Computed values

Within DFT (r2SCAN), Re on Ru's site in amorphous Ru72B28 (mean over sites) (remark: not checked against measurements; a learned potential made the glass; sites were chosen for an easy hop of the host's atom) is found to have a binding energy to a neighboring Ru vacancy (positive = attractive) of -0.07 eV and a vacancy exchange barrier with a neighboring Ru vacancy of 0.95 eV.

Within PBEsol on r2SCAN geometries, substitutional Ag on the Ru site in amorphous Ru72B28 (averaged over the different sites) (remark: not checked against measurements; a learned potential made the glass; some hops differ from the host atom's; sites were chosen for an easy hop of the host's atom) is found to have a binding energy to a neighboring Ru vacancy (positive = attractive) of 0.46 eV.

Within DFT (r2SCAN), P on Ru's site in amorphous Ru50Ti50 (mean over sites) (remark: not checked against measurements; a learned potential made the glass; sites were chosen for an easy hop of the host's atom) is found to have a binding energy to a neighboring Ru vacancy (positive = attractive) of 0.11 eV and a vacancy exchange barrier with a neighboring Ru vacancy of 0.48 eV.

substitutional Be on the Ru site in amorphous Ru50Ti50 (averaged over the different sites) was studied in DFT (r2SCAN) (remark: not checked against measurements; a learned potential made the glass; sites were chosen for an easy hop of the host's atom), where its binding energy to a neighboring Ru vacancy (positive = attractive) equals -0.37 eV and its vacancy exchange barrier with a neighboring Ru vacancy equals 0.51 eV.

Within DFT (r2SCAN), substitutional B on the Ru site in amorphous Ru50Ti50 (averaged over the different sites) (remark: not checked against measurements; a learned potential made the glass; only 1 site gave a value; sites were chosen for an easy hop of the host's atom) is found to have a binding energy to a neighboring Ru vacancy (positive = attractive) of -0.35 eV and a vacancy exchange barrier with a neighboring Ru vacancy of 0.62 eV.

Within DFT (r2SCAN), substitutional V on the Ru site in amorphous Ru37Ta37N26 (averaged over the different sites) (remark: not checked against measurements; a learned potential made the glass; only 1 site gave a value; sites were chosen for an easy hop of the host's atom) is found to have a binding energy to a neighboring Ru vacancy (positive = attractive) of 0.49 eV and an activation energy of the vacancy hop relative to that of Ru itself (difference in barriers minus vacancy binding) of -1.04 eV.

Within RPBE on r2SCAN geometries, substitutional Zr on the Ru site in amorphous Ru50Ti50 (averaged over the different sites) (remark: not checked against measurements; a learned potential made the glass; only 2 sites gave a value; sites were chosen for an easy hop of the host's atom) is found to have a binding energy to a neighboring Ru vacancy (positive = attractive) of -0.12 eV.

Within DFT (r2SCAN), Ge on Ru's site in amorphous Ru80P20 (mean over sites) (remark: not checked against measurements; a learned potential made the glass; sites were chosen for an easy hop of the host's atom) is found to have a binding energy to a neighboring Ru vacancy (positive = attractive) of 0.31 eV and a vacancy exchange barrier with a neighboring Ru vacancy of 0.49 eV.